{"formula": "Pt3Au2", "sg": "P-3m1, no. 164", "xc": "HSE06", "formation energy [eV/atom]": 0.0}
{"formula": "Mg6HgSe3Te4", "sg": "R3m, no. 160", "xc": "MACE-MPA-0 (machine-learned potential)", "lowest optical phonon at the zone centre (negative if imaginary) [cm⁻¹]": 17.23}
{"formula": "Ta4Pt", "sg": "Fmmm, no. 69", "xc": "HSE06", "volume [Å³/atom]": 17}
{"formula": "RbMgTlF4", "sg": "I4mm, no. 107", "case": "(001) biaxial strain, ε = -2.4%", "xc": "PET-OMat-S (machine-learned potential)", "energy relative to the unstrained cell [meV/atom]": 5.796, "mean in-plane stress, positive in tension [GPa]": -2.357}
{"formula": "NbSn3S8", "sg": "P-3m1, no. 164", "xc": "r2SCAN+rVV10", "volume [Å³/atom]": 23}
{"formula": "ordered Mg0.5Zn0.5S", "sg": "R3m, no. 160", "xc": "PBEsol on HSE06 bands+SOC", "electron mobility at 300 K (mean over directions) [cm²/(V s)]": 313.9, "electron mobility at 300 K (in the basal plane) [cm²/(V s)]": 325.9, "electron mobility at 300 K (along c) [cm²/(V s)]": 290.1, "hole mobility at 300 K (mean over directions) [cm²/(V s)]": 20.84, "hole mobility at 300 K (in the basal plane) [cm²/(V s)]": 26.93, "hole mobility at 300 K (along c) [cm²/(V s)]": 8.680}
{"formula": "NaSrIrH6", "sg": "P3m1, no. 156", "xc": "PBEsol", "remark": "without LO-TO splitting", "highest zone-center phonon [cm-1]": 2033}
{"formula": "CsNaCdS2", "sg": "I-4m2, no. 119", "xc": "r²SCAN", "volume [Å³/atom]": 28}